First-principles data

- otherwise hydrogen-covered (000-1) face of 4H-SiC with bilayer steps, reaction N2(g) → N2* (addition to dangling bonds; one N atom bonds to each site) at two neighbouring atoms of a step's edge (bare Si and bare Si), lateral cell area of 2.62 nm²: transition-state theory on HSE06-D3(BJ)//r2SCAN+rVV10 (remark: r2SCAN+rVV10 missed its lab check on barriers; a spin crossing wasn't calculated; a structure isn't fully relaxed; its electronic state is in doubt) lg(r/s⁻¹) per free surface site, gas → TS, 1 Torr, 1100 °C 3.3, lg(r/s⁻¹) per free surface site, gas → TS, 1 Torr, 1350 °C 3.4, lg(r/s⁻¹) per free surface site, gas → TS, 1 Torr, 1600 °C 3.5
- hexagonal elemental ruthenium [P6<sub>3</sub>/mmc], silicon diffusion via vacancies, occupying the Ru lattice site, associated with a missing Ru atom: optB86b-vdW on r2SCAN geometries (remark: not checked against measurements) in-plane migration barrier, (001) plane 1.74 eV, upper bound on the migration barrier for three-dimensional diffusion 1.75 eV, E<sub>saddle</sub>,max (solute hops) − E<sub>min</sub> (solute–vacancy pair) 0.58 eV, impurity–vacancy binding energy (positive if attractive) 0.33 eV
- CuAu3 [Pm-3m]: PBEsol + Boltzmann transport (remark: the same calculation in r2SCAN missed its lab check) electron mean free path λ at 295 K, from the ρλ product and the phonon-limited resistivity 22.5 nm, current-weighted mean electron scattering length λ<sub>mfp</sub> at 295 K 25.4 nm
- a-SiO<sub>2</sub> surface at a coverage of 4.1 OH/nm², band of the antisymmetric C-H stretch of CH3 bonded to N (the lower in wavenumber of 2 such; one mode per cell) at the reacting site after the step O-H* + SiMe3(NMe2) → O-SiMe2(NMe2)* + CH4, A<sub>cell</sub> = 1.5 nm²: r2SCAN+rVV10 (remark: not checked against measurements; one small patch, and a learned potential made the glass; noisy force constants; the product may have lower forms) IR intensity per cell from the dynamic dipole normal to the surface 3.8 km/mol
- manganese-doped HfO<sub>2</sub>, antipolar orthorhombic phase (Pbca), 9.38% of cation sites doped, 4.69% of oxygen sites vacant as compensation, σ = 0, single SQS configuration, Hf<sub>29</sub>Mn<sub>3</sub>O<sub>61</sub>: DFT (r2SCAN) (remark: not checked against measurements; the polar phase is strongly distorted) energy relative to the polar orthorhombic Pca2_1 phase -6.6 meV per formula unit
- glassy Al<sub>2</sub>O<sub>3</sub>, one H2 molecule, deepest energy well in a single cell, centered 2.46 Å from the closest atom of the undisturbed matrix, with a closest contact of 2.15 Å between H and O: rev-vdW-DF2 on r2SCAN+rVV10 geometries (remark: not checked against measurements; a learned potential made the glass) energy of solution from the gas phase (negative if energetically favourable) 0.02 eV
- gold, substitutional ruthenium dopant (Ru<sub>Au</sub>): DFT (r2SCAN) (remark: the same calculation in PBEsol missed its lab check) relaxation volume ΔV<sub>rel</sub> -2.3 Å^3, strain derivative of the formation energy under tensile biaxial strain in the (111) plane 12 meV/%, strain derivative of the defect formation energy under uniaxial tension along [100] 1 meV/%
- amorphous TiO2 with 4.1 OH per nm², carrying the product of O-H* + MoO2Cl2 → O-MoO2Cl* + HCl, reaction MoO2Cl* + H2 → MoHO2* + HCl, 1.46 nm² cell: r2SCAN+rVV10 (remark: one patch of a glass that a learned potential made; the precursor's own reaction is doubtful) H–Cl separation at the saddle point for the bond that forms 1.69 Å, Mo–H separation at the saddle point for the bond that forms 1.89 Å, H-H separation in the transition state, bond broken in the reaction 0.93 Å, Mo–Cl separation at the saddle point for the bond that breaks 2.89 Å, lower bound for the imaginary normal-mode frequency of the first-order saddle point 366 cm⁻¹, ZPE(TS) − ZPE(separated reactants) 0.11 eV
- a-HfO<sub>2</sub>/a-SiO<sub>2</sub> interface with a nearby oxygen vacancy, 1.2 Å into the amorphous HfO2 from interface 1, total charge +2, reaction: H in the O vacancy + H on a nearby anion → the vacancy + H2: HISS (remark: one path at one site in one model; an end point may not be fully relaxed; may include a change elsewhere in the stack; the reactants have a lower arrangement; not checked against measurements) activation barrier in the forward direction 0.88 eV, ΔE<sub>rxn</sub> -0.05 eV
- interstitial O near the interface of HfO2/SiO2 on Si(001), 1.1 Å into the amorphous SiO2 from interface 1, the upper (001) face of Si against SiO2, bonded to 2 Si at charge 0, bonded to 2 Si at charge -2: TASK (remark: one site in one model; the defect moves or rebonds away from this site; not converged with the cell's size; its depth differs with its charge; the same calculation in HSE06 missed its lab check) effective U for charge state -1 -9.10 eV
- gaseous Cu(OH)(Me-amd)⁺, triplet, cation of: (N,N'-dimethylacetamidinato)(hydroxo)copper: B2GP-PLYP-D3(BJ)//ωB97X-D3(BJ) (remark: the singlet is spin-contaminated, so the true gap is probably about twice this; a ground state's spin is unsure) ΔE(triplet → singlet) excluding zero-point energy 0.10 eV
- ZrO<sub>2</sub> (polar orthorhombic, No. 29) doped with Sc and V on 3.12% and 3.12% of the cation sites respectively, zero external stress, one Zr<sub>30</sub>ScVO<sub>64</sub> SQS supercell, one domain, index 1 for the long axis and 3 for the polar axis, pointing along P relative to fluorite: DFT-PBEsol (remark: not checked against measurements) e33 piezoelectric coefficient -1.64 C/m², e31 piezoelectric coefficient -2.19 C/m², e32 piezoelectric coefficient -2.04 C/m², e15 piezoelectric coefficient -0.38 C/m², e24 piezoelectric coefficient 0.77 C/m²
- otherwise adsorbate-free Si(001)(2×1), band of the antisymmetric Si-H stretch of SiH2 bonded to two Si (one mode per cell) at the reacting site before the step SiH2* → Si* + H2(g) (bridging the two atoms of one dimer (Si and Si)), A<sub>cell</sub> = 2.4 nm²: rev-vdW-DF2 average interatomic distance in the bonds that stretch 1.495 Å
- gas-phase reaction HfEtCl3 → HfCl3 + Et: a collision-limit estimate on CCSD(T)//PBE0-D3(BJ) (remark: not checked against measurements) log10(k∞,max/s⁻¹) at 200 °C -14.4, log10(k∞,max/s⁻¹) at 300 °C -8.6, log10(k∞,max/s⁻¹) at 400 °C -4.5
- extra gallium atom in porous organosilicate glass (SiCOH) with a 2:3 methyl-to-Si ratio, mean of per-cell minimum-energy sites: r2SCAN+rVV10 on r2SCAN geometries (remark: not checked against measurements; the glass is a bond-switching model; inside a band) (+/2+) CTL above the VBM -0.39 eV
- polar orthorhombic (Pca21) HfO2 with Be on 3.12% of the cation sites and compensating vacancies on 1.56% of the O sites, (001) film at -2% biaxial strain, one quasi-random Hf31BeO63 cell, single domain, axis 1 the long one and 3 along the polarization as counted from fluorite: DFT-PBEsol (remark: not checked against measurements) piezoelectric modulus d<sub>33</sub>,f of a laterally clamped film along the surface normal -2.84 pm/V
- clean TiN(100) slab, N atom (bonded to 2 H, and to Ti of the surface) of intact adsorbed NH2, θ = 0.86 nm⁻²: RPBE ΔSCF on r2SCAN+rVV10 geometries (remark: not checked against measurements; the hole is probably overscreened in this small cell) N 1s binding energy shift relative to N bonded to 3 H in gas-phase NH<sub>3</sub>, with the work function of the adsorbate-free surface added -5.28 eV
- TaN(10-11) surface reaction Ta(NH<sub>2</sub>)F<sub>4</sub>* → Ta(NH<sub>2</sub>)F<sub>3</sub>* + F* (ε phase, N-terminated slab): rev-vdW-DF2 (remark: this method missed its lab check) E<sub>a</sub> from the adsorbed reactant 0.27 eV
- gaseous Zn(SiMe3)2, name: bis(trimethylsilyl)zinc: PBE0-D3(BJ)//ωB97X-D3(BJ) (remark: not checked against measurements) IP_vert 7.23 eV, ionization energy (adiabatic) 6.68 eV, adiabatic electron affinity 0.13 eV, vertical photodetachment energy of the anion 0.70 eV
- O_i in an m-HfO<sub>2</sub>(010) stack with W(110) electrodes on both sides, 1.7 angstrom from the electrode's outer atomic plane at interface no. 1, 9.4×10¹³ per square centimetre: LAK (remark: one site in one model; not checked against measurements) E^f at E<sub>F</sub> of the metal electrode, vs. O<sub>2</sub> molecules -4.87 eV
- CsCl-type HfRh, crystal structure from r2SCAN: HSE06 + Boltzmann transport with a constant mean free path (remark: the same calculation in r2SCAN missed its lab check; the lattice has imaginary phonons at 295 K in one or more functionals) apparent Hall density at T = 295 K based on the magnitude of the average R<sub>H</sub> 8.09 ×10²² cm⁻³, Hall mobility per nm of mean free path at 295 K 1.22 cm²/(V s)
- gas-phase dissociative electron attachment e⁻ + BCl3(NMe3) → BCl2(NMe3)⁻ (as loosely held pieces) + Cl: r2SCAN-D4//ωB97X-D3(BJ) (remark: not checked against measurements) 0 K thermochemical threshold energy 4.85 eV
- aqueous half-reaction [Co(OH)3(H2O)3] + e⁻ ⇌ [Co(OH)3(H2O)2]⁻ + H2O: r2SCAN-D4/SMD//B3LYP-D4 with 12 explicit outer waters (remark: the method's mean absolute error on like measurements is 0.30 V) E°_red (vs. SHE) 0.29 V
- non-crystalline InGaZnO<sub>4</sub>, Ga atom (with a share of the trapped electrons; neighbours O at 1.85, 1.88 and 1.89 Å; nearest metal Zn at 2.48 Å; 1.71 Å from the defect) at an O vacancy (charge 0; the missing O was bonded to 1 Ga and 2 Zn; nearest metals Zn at 1.6 Å, Ga at 1.7 Å, Zn at 1.8 Å, Zn at 2.7 Å and Zn at 3.3 Å): DFT (r2SCAN) (remark: not checked against measurements; a learned potential made the glass; with the core hole its sign may differ) Ga 1s binding energy shift in the initial-state approximation, relative to the Ga mean in the pristine film 0.12 eV, ΔE<sub>B</sub>(Ga 1s, initial state) with respect to the same site in the defect-free cell 0.26 eV
- Ni3Sn-type La<sub>3</sub>Al, crystal structure from r2SCAN: r2SCAN + Boltzmann transport with a constant relaxation time (remark: this method missed its lab check on Hall coefficients for a constant mean free path; a component's sign depends on the scattering that is assumed) ordinary low-field Hall coefficient R<sub>H</sub> for B ∥ a at 295 K (negative for electrons) 0.090 ×10⁻¹⁰ m³/C, ordinary Hall coefficient R<sub>0</sub> in the low-field limit (T = 295 K, H ∥ c, negative for electrons) -3.04 ×10⁻¹⁰ m³/C, direction-averaged initial slope dρ_H/dB of the ordinary Hall resistivity at 295 K (negative if electron-like) -0.953 ×10⁻¹⁰ m³/C
- rock salt-type ZnO:Mg (25% of cations), σ = 0, single SQS configuration, Zn<sub>36</sub>Mg<sub>12</sub>O<sub>48</sub>: DFT-PBEsol (remark: the same calculation in r2SCAN+rVV10 missed its lab check) total energy relative to the wurtzite structure 111.2 meV per formula unit
- AlF<sub>3</sub> (bulk) [R-3c], etch reaction AlF3(s) + CO(g) → AlF3(CO)(g): HSE06-D3(BJ)//r2SCAN+rVV10 (remark: only r2SCAN+rVV10 has a lab check's verdict) overall reaction energy, normalized per atom removed 2.45 eV
- reaction HBr* → Br* + H* on Si-terminated C54-TiSi2(111) precovered with 8.8 Br per nm², lateral cell area: 1.36 nm²: r2SCAN+rVV10//rev-vdW-DF2 (remark: the same calculation in rev-vdW-DF2 missed its lab check on clean surfaces' barriers; the surface itself rearranges; an adsorbed state may be short-lived; the layer has a lower arrangement that the search missed; the layer rearranges into a higher form than its reference, and a lower one may exist; the search may have missed a lower arrangement of the layer; may include a further rebuilding of the surface; the layer is metastable) E<sub>a</sub> from the adsorbed reactant 1.13 eV
- amorphous organosilica (SiCOH) with a quarter of its siloxane linkages replaced by Si-CH<sub>2</sub>-Si (represented by Si<sub>32</sub>C<sub>16</sub>O<sub>48</sub>H<sub>32</sub>), reaction Si-C + H2 → Si-H + H-C of one molecule with one Si-C bond, one bond chosen for product stability, 1.87 Å long, coordination 2 O + 2 C at the attacked Si and 2 H + 2 Si at the leaving C, angles to the bond at that C 107°, 111°, 116°: r2SCAN+rVV10 (remark: barely checked against measurements; the glass is a bond-switching model; other bonds change too; probably about 0.2 eV too low, to judge by coupled cluster on molecules) barrier height ΔE‡ relative to the infinitely separated molecule and glass 2.75 eV, activation energy E<sub>a</sub> from the lowest-energy pre-reaction state at the bond 2.87 eV
- defect complex of an oxygen vacancy and an added selenium atom near the a-Al<sub>2</sub>O<sub>3</sub>/a-InGaZnO<sub>4</sub> heterointerface, d<sub>int</sub> = 0.6 Å (in a-Al<sub>2</sub>O<sub>3</sub>, from interface #1): hybrid DFT (HSE06) (remark: one site in one model; shallow levels aren't counted; the passivant doesn't stay bonded at the defect; includes a wider rearrangement of the stack; its depth differs with its charge) q(E<sub>F</sub> = E<sub>VBM</sub>), a-InGaZnO<sub>4</sub> 4 e, equilibrium defect charge in the n-type limit, E<sub>F</sub> = E<sub>C</sub> of amorphous InGaZnO<sub>4</sub> 0.00 e
- C [Fd-3m], O on C's site next to a vacancy of C, charge +2, atom: C with 3 C at 1.52 to 1.53 Å and 1 O at 1.56 Å, 1.6 Å from the defect: PBEsol ΔSCF on r2SCAN geometries (remark: such values missed their lab check) C 1s XPS chemical shift relative to the defect-free host 3.14 eV
- gaseous SnOCl, name: chlorooxotin: binary-encounter-Bethe (BEB) theory on Hartree-Fock orbitals with an ωB97M-V threshold (remark: not checked against measurements) electron energy E<sub>max</sub> at peak ionization cross section 70 eV